Computed values

When the reaction Zn* + 2 F* + Al(CH3)3(g) → Zn vacancy + ZnF(CH3)(g) + AlF(CH3)2(g) at a top Zn atom (originally bonded to 5 F) on (101)-oriented ZnF$_2$ surface (lateral cell area of 1.32 nm²) is calculated with rev-vdW-DF2//r2SCAN+rVV10 (remark: r2SCAN+rVV10 missed its lab check on which materials etch), the overall reaction energy per atom removed is 1.44 eV.
We ran HSE06-D3(BJ)//r2SCAN+rVV10 on the reaction Hf(SCH3)2* + F* + CH3SH(g) → Hf(SCH3)3* + HF(g) at a top Hf atom (originally bonded to 6 F; already out on the surface, 6.3 Å from its lattice site) on fluorinated (-111) facet of m-HfO$_2$ carrying 18.3 F per square nanometre (for a reconstructed variant of the surface, lateral cell area 1.31 nm²) (remark: not checked against measurements; includes a rearrangement of the surface; the surface has many rebuilt forms, and lower ones may exist; the surface is metastable, as it has a lower form) and found that its reaction energy of the ligand's uptake is 0.66 eV.
We ran HSE06 on a Si dangling bond (backed by two C and one N) with added NH2 near the interface of nitrided SiO2 on 4H-SiC(11-20) (distance 0.7 Å from interface 1 into 4H-SiC) (remark: one site in one model; its depth differs with its charge) and found that its net spin moment (charge state 0) is 0.00 μB.
When an In atom (bonded to 5 O; 3.29 Å from the defect) at interstitial H (charge -1; as H on metal; nearest metals Ga at 1.7 Å, Ga at 1.8 Å, Ga at 2.7 Å, Ga at 3.2 Å and Ga at 3.2 Å) in amorphous In-Ga oxide (In:Ga = 1:5) is calculated with HSE06 on r2SCAN geometries (remark: such values missed their lab check, which had only other elements; a learned potential made the glass; usually not the lowest form at this charge), the quadrupole coupling C_Q of ¹¹⁵In is -183 MHz.
We ran r2SCAN-D4//ωB97X-D3(BJ) on the gas-phase ligand exchange WBr5 + AlI3 → WBr4I + AlBrI2 (remark: not checked against measurements; strong spin-orbit coupling is left out) and found that its reaction enthalpy at 298 K is -8.6 kJ/mol.
We ran r²SCAN on an O atom (bonded to 4 In; 2.63 Å from the defect) at an O vacancy (charge +2; the missing O was bonded to 3 In and 1 Ga; nearest metals In at 2.2 Å, Ga at 2.2 Å, In at 2.3 Å, In at 2.5 Å and In at 3.3 Å) in amorphous ternary oxide containing indium and gallium in a mole ratio of 3 to 1 (remark: not checked against measurements; a learned potential made the glass; the structure isn't a minimum in HSE06; without the cell's charged background, about 0.2 eV higher per unit of positive charge; with the core hole its sign may differ) and found that its initial-state O 1s binding-energy shift (relative to its element's mean in the defect-free film) is 0.89 eV and its initial-state O 1s binding-energy shift (relative to the same atom without the defect) is 0.77 eV.
We ran LAK on r2SCAN geometries on a Zn atom (bonded to 4 O; to 5 O without the defect; 2.23 Å from the defect) at an O vacancy (charge +2; the missing O was bonded to 4 Zn; nearest metals Zn at 2.0 Å, Zn at 2.2 Å, Zn at 2.6 Å, Zn at 2.9 Å and Zn at 3.3 Å) in amorphous Ga-Zn oxide (Ga:Zn = 1:5) (remark: such values missed their lab check; a learned potential made the glass) and found that its quadrupole coupling C_Q of ⁶⁷Zn is 10.5 MHz.
We ran LDA on PBEsol geometries on non-crystalline Ti$_{60}$B$_{15}$N$_{25}$ (melted and then quenched) (remark: some light atoms bonded to each other; a learned potential made the glass) and found that its density of states at the Fermi level is 0.64 states/(eV atom).
We ran PBE0-D3(BJ)//ωB97X-D3(BJ) on the gas-phase reaction Hf(MeCp)2(CH3)2 + SiH(NH2)3 → HfH(MeCp)(CH3)2 + Si(NH2)3(cyclo[C(CH3)CHCHCHCH]) (second reactant: a molecular model of a hydride on nitride; surface modeled: silicon nitride) (remark: not checked against measurements; the saddle lies below the separated products; another of the model's groups binds in the highest saddle, which may lie too low) and found that its activation enthalpy at 298 K (from separated reactants, singlet path) is 147.5 kJ/mol.
We ran HSE06 on r2SCAN geometries on an O atom (bonded to 2 Ga and 1 Zn; 3.59 Å from the defect) at interstitial H (charge -1; as a hydroxyl; nearest metals Ga at 2.4 Å, Ga at 2.6 Å, Ga at 2.8 Å, Ga at 2.9 Å and Ga at 3.1 Å) in amorphous ternary oxide containing gallium and zinc in a mole ratio of 2 to 1 (remark: such values missed their lab check; a learned potential made the glass; metals trap two of the electrons) and found that its quadrupole coupling C_Q of ¹⁷O is 5.97 MHz.
When Ga-site Pt in β-Ga$_2$O$_3$ (charge -1, on the Ga site with 6 O at 1.94 to 2.07 Å, atom: O with 2 Ga at 1.79 to 1.86 Å, 2.7 Å from the defect) is calculated with r²SCAN, the Bader charge of O (ground state) is -1.28 e and the change in the Bader charge of O (from the perfect crystal) is 0.02 e.
When the gas-phase protolysis Mo(CH2CHCH2)Cp(CO)2 + CH3CH(CH3)OH → Mo(CH3CH(CH3)O)Cp(CO)2 + CH3CHCH2 is calculated with transition-state theory with Eckart tunneling on PW6B95-D3(BJ)//ωB97X-D3(BJ) (remark: the same calculation in ωB97M-V missed its lab check on rates), the log10 of the rate constant in cm³ molecule⁻¹ s⁻¹ (100 °C, high-pressure limit) is -28.6, the log10 of the rate constant in cm³ molecule⁻¹ s⁻¹ (200 °C, high-pressure limit) is -25.9, the log10 of the rate constant in cm³ molecule⁻¹ s⁻¹ (300 °C, high-pressure limit) is -24.1 and the log10 of the rate constant in cm³ molecule⁻¹ s⁻¹ (400 °C, high-pressure limit) is -22.8.
We ran HSE06 on r2SCAN geometries on a metal with a share of the trapped electrons at interstitial H (charge -1; with two electrons trapped on metals) in amorphous In-Zn oxide (In:Zn = 1:5) (remark: such values missed their lab check, which had only other elements; a learned potential made the glass; most sites may ionize in a larger cell; most sites include a lasting rearrangement of the glass; most sites are probably less stable than at charge +1) and found that its size of the quadrupole coupling C_Q of ¹¹⁵In (mean over 14 sites where that is In) is 285 MHz, its size of the quadrupole coupling C_Q of ¹¹⁵In (lowest of 14 sites where that is In) is 128 MHz, its size of the quadrupole coupling C_Q of ¹¹⁵In (highest of 14 sites where that is In) is 432 MHz, its scatter (1σ) of the size of the quadrupole coupling C_Q of ¹¹⁵In (over 14 sites where that is In) is 102 MHz, its size of the quadrupole coupling C_Q of ¹¹⁵In (mean over the 7 sites where it's bonded to 3 O) is 347 MHz and its size of the quadrupole coupling C_Q of ¹¹⁵In (mean over the 6 sites where it's bonded to 4 O) is 218 MHz.
When the band of the Si-O stretch of OH bonded to In and Si (one mode per cell) at the reacting site after the step O-SiMe3* + InMe3 → O-InMe2* + SiMe4 (earlier: SiMe3(NMe2) binds at O-H and loses NMe2 as HNMe2) on α-cristobalite SiO2(101) with 4.9 single silanols per nm² (1.6 nm² cell) is calculated with PBEsol (remark: another conformer than in r2SCAN+rVV10; the product may have lower forms), the mean length of the stretching bonds is 1.667 Å.
When a Si atom (bonded to 4 Si at 2.39 to 2.56 Å; 1.9 Å from the defect's centre; 3.5 Å into the Si from the interface) at a Si vacancy with added H (charge +1; 3.1 Å into the Si from the interface) in a stack of SiO$_2$/Si(001) (model 3) is calculated with r2SCAN ΔSCF on HSE06 geometries (remark: atoms' shifts narrowly missed their lab check; one small model of the interface; atoms move off their sites; the frozen core made Si's shifts 12% too large in test molecules), the core-level Si 2p binding-energy shift (relative to the mean line inside the Si without the defect) is 0.38 eV.
When Mg+Sn co-substituted GaN in the zinc blende structure (cation site fractions: Mg 25%, Sn 25%) (cell and ions relaxed to zero stress, single Ga$_{24}$Mg$_{12}$Sn$_{12}$N$_{48}$ SQS cell) is calculated with HSE06 on r2SCAN+rVV10 geometries (remark: not checked against measurements), the highest filled level relative to the wurtzite phase's (aligned at the anions) is -0.11 eV and the lowest empty level relative to the wurtzite phase's (aligned at the anions) is -0.07 eV.
We ran PBEsol on r2SCAN geometries on vacancy-mediated Zn diffusion in cubic RhAl (Pm-3m, No. 221) (substituting for Al, as a complex with a vacant Al site) (remark: not checked against measurements; activation energies built on it missed their lab check) and found that its migration barrier (in all three dimensions) is 2.11 eV and its top of the highest hop in which the guest moves (above the lowest guest-vacancy pair) is 1.94 eV.
We ran ωB97X-D3(BJ) on the product complex of the gas-phase silylation Ni(Me-amd)2 + SiH4 → Ni(Me-amd)(SiH3) + HMe-amd (singlet; HMe-amd: N,N'-dimethylacetamidine, Me-amd: N,N'-dimethylacetamidinate) and found that its H-N distance (bond that the reaction forms) is 1.01 Å and its H-N Mayer bond order (bond that the reaction forms) is 0.94.
We ran PBEsol ΔSCF on r2SCAN+rVV10 geometries on a surface O atom (bonded to 2 Al; accepting an H bond from N; 2.3 Å below the adsorbate-free surface's top heavy atom) beside reacted Zr(NEtMe)4 (turned into C12H33N4Zr (with H from the slab, on O)) on Al$_2$O$_3$ (amorphous, 7.2 surface OH per nm²) (adsorbed at an areal density of 0.45/nm²) (remark: its lab check passed, but had no case like this; one small patch, and a learned potential made the glass; the surface is metastable, as it has a lower form; other products may be lower) and found that its core-level O 1s binding energy (from the vacuum level of the adsorbate-free surface, calibrated to one measured line) is 535.37 eV and its core-level O 1s binding-energy shift (relative to the substrate's own line) is -0.67 eV.
We ran G0W0@ωB97X-D3(BJ)//ωB97X-D3(BJ) on gaseous GaF3(thf) (name: trifluoro(tetrahydrofuran)gallium) (remark: not checked against measurements) and found that its binding energy of occupied level 2 (counted from the highest, with levels of like energy grouped) is 13.4 eV, its binding energy of occupied level 3 (counted from the highest, with levels of like energy grouped) is 13.6 eV, its binding energy of occupied level 4 (counted from the highest, with levels of like energy grouped) is 13.7 eV, its binding energy of occupied level 5 (counted from the highest, with levels of like energy grouped) is 13.8 eV, its binding energy of occupied level 6 (counted from the highest, with levels of like energy grouped) is 14.0 eV and its binding energy of occupied level 7 (counted from the highest, with levels of like energy grouped) is 14.9 eV.
We ran PBEsol on wurtzite AlN with Mg on 25% of the cation sites and Hf on 25% of the cation sites, with the dopants filling adjacent basal planes in turn (stress-free, Al24Mg12Hf12N48 cell) (remark: the same calculation in HSE06 missed its lab check) and found that its calculated band gap (counting any defect levels) is 1.97 eV.
We ran RPBE//rev-vdW-DF2 on the reaction AlH(CH3)2* → Al(CH3)2* + H* on Al-terminated Ni2Al3(10-11) (remark: this method puts whole depositions too far uphill) and found that its reaction energy (each species adsorbed separately) is 0.13 eV.
We ran DD-PBE0 on HSE06 geometries on an interstitial Co atom in diamond cubic Si (charge 0, spin 1/2, about D3d symmetry, nucleus: Si with 4 Si at 2.36 Å, 5.88 Å from the atom with the most spin, mean of 2 alike) (remark: not HSE06's ground state) and found that its net spin on the atom (in its Voronoi cell) is 0.001 electrons.
We ran r2SCAN+rVV10 on a 5-atom Pd cluster on bare rutile TiO2(110) (lowest heaped or upright form) (remark: depends on the slab's thickness) and found that its shortest Pd-Pd distance within the cluster is 2.53 Å, its shortest distance to a surface O atom is 2.15 Å, its net Bader charge on the cluster is 0.56 e, its net Hirshfeld spin moment on the cluster is 2.0 μB and its adhesion energy against the free cluster frozen in this shape (positive if bound) is 5.24 eV.